DFT results

According to r2SCAN, Hf3TaV8 (space group P3m1) has an average atomic basin volume of hafnium from Bader analysis of 15.9 Å3, an average atomic basin volume of tantalum from Bader analysis of 20.1 Å3 and an average atomic basin volume of vanadium from Bader analysis of 15.5 Å3.
At the r2SCAN+rVV10 level, Cd₂SiTe₄ (space group I4̄2m, tetragonal) shows an average atomic basin volume of cadmium from Bader analysis of 24.2 Å3, an average atomic basin volume of silicon from Bader analysis of 16.4 Å3 and an average atomic basin volume of tellurium from Bader analysis of 43.1 Å3.
At the r2SCAN level, Th₂Fe₁₇H₃ (space group R3̄m, rhombohedral) shows an average atomic basin volume of thorium from Bader analysis of 20.8 Å3, an average atomic basin volume of iron from Bader analysis of 12.8 Å3 and an average atomic basin volume of hydrogen from Bader analysis of 4.6 Å3.
At the r2SCAN+U level, Cu₃Mg₃(AsO₄)₄ (space group P2₁/c, monoclinic) shows an average atomic basin volume of copper from Bader analysis of 10.2 Å3, an average atomic basin volume of magnesium from Bader analysis of 5.0 Å3, an average atomic basin volume of arsenic from Bader analysis of 7.6 Å3 and an average atomic basin volume of oxygen from Bader analysis of 14.8 Å3.
According to r2SCAN, CaBiAlO4 (space group Cmcm) has an average atomic basin volume of calcium from Bader analysis of 11.9 Å3, an average atomic basin volume of bismuth from Bader analysis of 19.8 Å3, an average atomic basin volume of aluminum from Bader analysis of 3.5 Å3 and an average atomic basin volume of oxygen from Bader analysis of 16.0 Å3.
At the r2SCAN+rVV10 level, CaSn₅Br₁₂ (space group C2/m, monoclinic) shows an average atomic basin volume of calcium from Bader analysis of 13.8 Å3, an average atomic basin volume of tin from Bader analysis of 23.6 Å3 and an average atomic basin volume of bromine from Bader analysis of 38.9 Å3.
According to r2SCAN+rVV10, C8H6O2 (space group P21/c) has an average atomic basin volume of carbon from Bader analysis of 9.7 Å3, an average atomic basin volume of hydrogen from Bader analysis of 5.8 Å3 and an average atomic basin volume of oxygen from Bader analysis of 18.2 Å3.
According to r2SCAN+rVV10, C₄H₅N₃O₅ (space group P1̄, triclinic) has an average atomic basin volume of carbon from Bader analysis of 7.1 Å3, an average atomic basin volume of hydrogen from Bader analysis of 2.4 Å3, an average atomic basin volume of oxygen from Bader analysis of 16.3 Å3 and an average atomic basin volume of nitrogen from Bader analysis of 11.3 Å3.
At the r2SCAN level, V₁₅WFe₄ (space group P4/mmm, tetragonal) shows an average atomic basin volume of vanadium from Bader analysis of 11.8 Å3, an average atomic basin volume of tungsten from Bader analysis of 20.2 Å3 and an average atomic basin volume of iron from Bader analysis of 15.4 Å3.
At the r2SCAN level, KUSiO₅(OH) (space group P2₁, monoclinic) shows an average atomic basin volume of potassium from Bader analysis of 20.6 Å3, an average atomic basin volume of uranium from Bader analysis of 14.2 Å3, an average atomic basin volume of hydrogen from Bader analysis of 2.2 Å3, an average atomic basin volume of silicon from Bader analysis of 2.9 Å3 and an average atomic basin volume of oxygen from Bader analysis of 17.1 Å3.
According to r2SCAN, BaCa₂LaAu₄ (space group R3̄m, rhombohedral) has an average atomic basin volume of barium from Bader analysis of 27.8 Å3, an average atomic basin volume of calcium from Bader analysis of 14.9 Å3, an average atomic basin volume of lanthanum from Bader analysis of 22.2 Å3 and an average atomic basin volume of gold from Bader analysis of 34.5 Å3.
According to r2SCAN+rVV10, Sr₈Bi₅As (space group I4̄, tetragonal) has an average atomic basin volume of strontium from Bader analysis of 21.8 Å3, an average atomic basin volume of bismuth from Bader analysis of 55.5 Å3 and an average atomic basin volume of arsenic from Bader analysis of 47.1 Å3.